r2SCAN-D4//ωB97X-D3(BJ) gives gas-phase FeF⁺ production via e⁻ + FeF(CO) → FeF⁺ + CO + 2e⁻ (remark: not checked against measurements) an Eth (thermochemical, 0 K) of 10.16 eV.

PBE0-D3(BJ)//ωB97X-D3(BJ) gives the production of NC₄H₈⁻ plus SiH₃ by dissociative attachment of a free electron to vapor-phase SiH₃(NC₄H₈) (ligand: pyrrolidino) (remark: not checked against measurements) an Eth (thermochemical, 0 K) of 3.14 eV.

ωB97M-V//ωB97X-D3(BJ) predicts that dissociative electron attachment to gas-phase TiCl₃(NC₄H₈) producing TiCl₃⁻ and NC₄H₈ (ligand: pyrrolidino) (remark: not checked against measurements) has an Eth (thermochemical, 0 K) of 0.72 eV.

B2GP-PLYP-D3(BJ)//ωB97X-D3(BJ) gives the electron-attachment-induced fragmentation of vapor-phase FeBr(CO)₂ into Fe(CO)₂⁻ and neutral Br (remark: not checked against measurements; a ground state's spin is unsure; spin-contaminated) an Eth (thermochemical, 0 K) of 2.81 eV.

r2SCAN-D4//ωB97X-D3(BJ) predicts that the process ZrBr₂(g) + e⁻ → ZrBr(g) + Br⁺(g) + 2e⁻ (remark: not checked against measurements; a ground state's spin is unsure) has an Eth (thermochemical, 0 K) of 16.46 eV.

r2SCAN-D4//ωB97X-D3(BJ) gives the gas-phase dissociative ionization e⁻ + triaz → (CH3)2CHNNNC(CH3)2 + H⁺ + 2 e⁻ (parent molecule: the neutral radical of the 1,3-diisopropyltriazenido ligand) (remark: not checked against measurements) an Eth (thermochemical, 0 K) of 15.38 eV.

r2SCAN-D4//ωB97X-D3(BJ) predicts that the gas-phase electron–MoOCl(OH) collision process yielding the MoO(OH)⁺ fragment ion, a neutral Cl atom and 2 free electrons (remark: not checked against measurements) has an Eth (thermochemical, 0 K) of 12.43 eV.

r2SCAN-D4//ωB97X-D3(BJ) gives the electron-impact fragmentation of TeO₂Br₂ gas into a rearranged TeO₂Br⁺ cation and the atomic anion Br⁻ (remark: not checked against measurements) an Eth (thermochemical, 0 K) of 7.93 eV.